Calculations on an O atom (of a hydroxyl; neighbours Zn at 2.04 Å (which has 4 O), In at 2.19 Å (6 O), In at 2.33 Å (5 O); H at 0.986 Å; 0.99 Å from the defect) at interstitial H (charge -1; as a hydroxyl; nearest metals Zn at 2.5 Å, In at 2.7 Å, Ga at 2.8 Å, In at 2.8 Å and In at 3.0 Å) in amorphous indium gallium zinc oxide with an atomic ratio of In:Ga:Zn = 1:3:2 with DFT-r2SCAN (remark: not checked against measurements; a learned potential made the glass; metals trap two of the electrons, and in HSE06 such forms are almost never as stable as charge +1; includes a lasting rearrangement of the glass; without the cell's charged background, about 0.2 eV higher per unit of positive charge; with the core hole its sign may differ) yield a ΔEB(O 1s, initial state) with respect to the pristine-film O average of 0.73 eV and an O 1s BE shift (initial state only, same atom, defective minus pristine) of 0.84 eV.
With r2SCAN with HSE06 band edges, we obtain for fluorine on the oxygen site (FO) in α-quartz germanium dioxide (in the growth that favours it most, with chemical potentials relative to the elements of -3.29 eV for F and -2.64 eV for O) (remark: not checked against measurements) a formation energy in the +1 charge state with the Fermi level at the valence band maximum of -2.65 eV, a formation energy in the 0 charge state with the Fermi level at the valence band maximum of 1.86 eV, a formation energy in the -1 charge state with the Fermi level at the valence band maximum of 5.50 eV and a formation energy (EF = Eg/2) of 0.09 eV.
Calculations on vanadium at an interstitial site in diamond cubic silicon (charge 0, spin 5/2, about Td symmetry, nucleus: Si with 4 Si at 2.35 to 2.36 Å, 8.18 Å from the atom with the most spin, mean of 12 alike) with r2SCAN on HSE06 geometries (remark: the ground state is unsure) yield a net unpaired spin inside the atomic Voronoi polyhedron of 0.007 electrons.
With PBEsol on HSE06 geometries, we obtain for Fe on Al's site in alpha-Al2O3 [R-3c] (charge -1, spin 2, about C1 symmetry, nucleus: Al with 6 O at 1.86 to 1.98 Å, 3.43 Å from the atom with the most spin) (remark: the isotropic part lacks core polarization) a ²⁷Al isotropic hyperfine coupling constant of 2.72 MHz and a ²⁷Al dipolar hyperfine coupling b (A∥ = a_iso + 2b) of 0.63 MHz.
Calculations on the reaction SiIN(C(CH3)(NCH3))(CH3)* → SiN(C(CH3)(NCH3))(CH3)* + I* on Si-terminated IrSi(011) (axes b < a < c) with rev-vdW-DF2 (remark: this method missed its lab check) yield an activation barrier relative to the adsorbed reactant of 0.42 eV.
With r2SCAN-D4//PBE0-D3(BJ), we obtain for the gas-phase reaction CH3CH(CH3)NCHCHO → CH3CHCH2 + NHCHCHO (remark: not checked against measurements) a ΔrH(298 K) of 102.8 kJ mol⁻¹.
With r2SCAN+rVV10 on rescaled rev-vdW-DF2 geometries, we obtain for the inward H diffusion step at the Al3Sc(111) surface terminated by Al and Sc (1.1 H atoms/nm², from its most stable site up to 2.15 Å deep to that 2.15 to 4.3 Å deep) (remark: not checked against measurements) an overall classical barrier height (ZPE excluded) of 0.36 eV.
Calculations on an interface-adjacent O vacancy for o-Hf0.5Zr0.5O2(100) on a-SiO2 (3.0 Å into the orthorhombic Hf0.5Zr0.5O2 from interface 1, total charge +1, reaction: H in the O vacancy → the vacancy + H on a nearby anion) with DFT-r2SCAN (remark: one path at one site in one model; not checked against measurements) yield a forward activation energy of 3.03 eV, an Ea,rev of 1.10 eV and a total-energy change from initial to final state of 1.94 eV.
Calculations on the gas-phase abstraction Pt(acac)2 + OH → Pt(CH3C(O)CHC(CH2)O)(acac) + H2O (acac: acetylacetonate) with r2SCAN-D4//ωB97X-D3(BJ) (remark: the same calculation in ωB97M-V missed its lab check on activation energies) yield an enthalpy of activation at 298 K (doublet pathway, from separated reactants) of -33.7 kJ mol⁻¹.
Calculations on single tungsten adatom on suspended monolayer GaSe without defects (at the transition state for passing through) with r2SCAN+rVV10 (remark: the top is a crossing of two electronic states) yield a distance from the sheet's mid-plane of 3.78 Å, an atoms-in-molecules (AIM) charge on W of 0.47 e, a closest W–Se distance of 2.57 Å, a closest W–Ga distance of 2.59 Å and a sheet deformation energy of 0.37 eV.
Calculations on cerium on the zirconium site (CeZr) in monoclinic HZO [P2_1, monoclinic] (an ordered alloy) with r2SCAN with HSE06 band edges (remark: less sure for a partly filled d or f shell; the host's gap may be too narrow; not checked against measurements) yield a (0/-1) charge transition level above the VBM of 3.67 eV and a (0/-1) charge transition level below the CBM of 2.04 eV.
Calculations on the gas-phase reaction Te(NEt2)2 → Te(NEt2) + NEt2 with ωB97M-V//PBE0-D3(BJ) (remark: not checked against measurements) yield a bond dissociation energy at 298 K (as an enthalpy) of 165.1 kJ mol⁻¹, a Gibbs energy change on reaction at 298 K and 1 bar of 105 kJ mol⁻¹, a Gibbs energy change on reaction at 500 K and 1 bar of 63 kJ mol⁻¹ and a Gibbs energy change on reaction at 700 K and 1 bar of 23 kJ mol⁻¹.
Calculations on Ta_i in amorphous TaB2 (relaxed from the largest voids, mean over sites) with RPBE on r2SCAN geometries (remark: the same calculation in r2SCAN missed its lab check; a learned potential made the glass; single hops understate the barrier to diffusion) yield a lowest barrier for a single hop of 2.99 eV and an E_sol(TS) of the lowest-barrier hop, ref. bulk Ta of 2.95 eV.
Calculations on indium at an interstitial site (In_{i}) in monoclinic hafnium oxide (in the lowest form on its migration path) with DFT-HSE06 (remark: a rival form or path lies close; not checked against measurements) yield a lowest principal value of the force dipole tensor at defect charge q = +3, Fermi level at the top of the valence band (positive when it dilates the crystal) of 7.1 eV, a second-largest principal value of the elastic dipole tensor Pij at q = +3 with the Fermi level at the valence band edge (positive sign for expansion) of 23.0 eV and a maximum principal elastic dipole, charge +3, EF − E_VBM = 0 (positive for expansion) of 29.7 eV.
With r2SCAN+rVV10, we obtain for CO2 on the bare NiAl(110) surface (coverage 1.08 per nm², intact) (remark: at best metastable, as a reacted form is lower in r2SCAN+rVV10) a distortion energy of the surface on adsorption of 0.38 eV, an adsorbate deformation energy of 3.73 eV, an adsorbate-surface interaction energy E_int at the adsorbed geometry of -4.93 eV, a nonlocal dispersion contribution to the adsorption energy of -0.22 eV, a change in zero-point energy upon adsorption of -0.01 eV and a largest harmonic wavenumber of the adsorbed species of 1330 cm⁻¹.
With PBE0-D3(BJ), we obtain for the gas-phase reaction Ga(mmp)3 → Ga(mmp)2 + mmp (mmp: 1-methoxy-2-methyl-2-propoxo) a r_min(Ga–O), leaving ligand, reactant of 1.797 Å, a max. Ga-O bond length, leaving ligand in reactant of 2.960 Å, a total Wiberg-Mayer bond order to the leaving ligand of 0.80, a relaxed bond stiffness (inverse compliance) of the bond being cleaved of 299 N/m, a Q_Bader(L), L = leaving ligand, reactant geometry of -0.68 e and a ΔE_elec for dissociation into unrelaxed fragments of 410 kJ mol⁻¹.